LAK on r²SCAN geometries predicts that an O atom (bonded to 3 In and 1 Ga at 1.86 to 2.40 Å) in amorphous In-Ga-Zn-O (In:Ga:Zn = 3:2:1) (no defects, quench #5) (remark: such values missed their lab check; a learned potential made the glass) has a quadrupole coupling C_Q of ¹⁷O of 2.37 MHz. LAK on r²SCAN geometries gives an O atom (bonded to 1 In and 2 Zn; to 1 In, 1 Ga and 1 Zn without the defect; 2.55 Å from the defect) at an O vacancy (charge +2; the missing O was bonded to 1 In, 1 Ga and 2 Zn; nearest metals Ga at 2.0 Å, Zn at 2.1 Å, Zn at 2.5 Å, In at 2.7 Å and Ga at 3.5 Å) in amorphous In-Ga-Zn oxide (In:Ga:Zn = 1:3:2) (remark: such values missed their lab check; a learned potential made the glass; includes a lasting rearrangement of the glass; the sign means little, as η is near 1) a quadrupole coupling C_Q of ¹⁷O of 0.99 MHz. r²SCAN gives an O atom (bonded to 2 In and 1 Ga; 3.29 Å from the defect) at interstitial H (charge -1; as H on metal; nearest metals Zn at 1.6 Å, In at 2.0 Å, In at 2.7 Å, Ga at 3.1 Å and In at 3.4 Å) in amorphous In-Ga-Zn-O (In:Ga:Zn = 3:1:1) (remark: such values missed their lab check; a learned potential made the glass; usually not the lowest form at this charge) a quadrupole coupling C_Q of ¹⁷O of 5.52 MHz and a field-gradient asymmetry η of 0.32. LAK on r²SCAN geometries predicts that an O atom (bonded to 3 In and 1 Ga at 2.06 to 2.34 Å) in amorphous In-Ga-O with In:Ga = 2:1 (no defects, quench #5) (remark: such values missed their lab check; a learned potential made the glass) has a quadrupole coupling C_Q of ¹⁷O of 1.50 MHz. LAK on r²SCAN geometries gives an O atom (bonded to 1 In and 2 Ga; 3.00 Å from the defect) at an O vacancy (charge +2; the missing O was bonded to 1 In and 2 Ga; nearest metals Ga at 2.2 Å, In at 2.3 Å, Ga at 2.7 Å, Ga at 2.9 Å and Ga at 3.3 Å) in amorphous In-Ga-O with In:Ga = 1:5 (remark: such values missed their lab check; a learned potential made the glass) a quadrupole coupling C_Q of ¹⁷O of 5.55 MHz. LAK on r²SCAN geometries gives an O atom (bonded to 3 Ga; 3.94 Å from the defect) at an O vacancy (charge +2; the missing O was bonded to 1 In and 2 Ga; nearest metals Ga at 2.1 Å, In at 2.3 Å, Ga at 2.4 Å, Ga at 3.0 Å and In at 3.5 Å) in amorphous In-Ga-O with In:Ga = 1:1 (remark: such values missed their lab check; a learned potential made the glass) a quadrupole coupling C_Q of ¹⁷O of 4.30 MHz. HSE06 on r²SCAN geometries gives an O atom (bonded to 3 In and 1 Zn; 3.06 Å from the defect) at interstitial H (charge -1; as H on metal; nearest metals In at 1.8 Å, In at 1.8 Å, In at 3.2 Å, In at 3.5 Å and In at 3.6 Å) in amorphous In-Zn-O with In:Zn = 2:1 (remark: such values missed their lab check; a learned potential made the glass; usually not the lowest form at this charge; includes a lasting rearrangement of the glass) a quadrupole coupling C_Q of ¹⁷O of 3.64 MHz. LAK on r²SCAN geometries gives an O atom (bonded to 2 In and 1 Ga at 1.81 to 2.23 Å) in amorphous In-Ga-Zn-O (In:Ga:Zn = 1:4:1) (no defects, quench #3) (remark: such values missed their lab check; a learned potential made the glass) a quadrupole coupling C_Q of ¹⁷O of 4.96 MHz.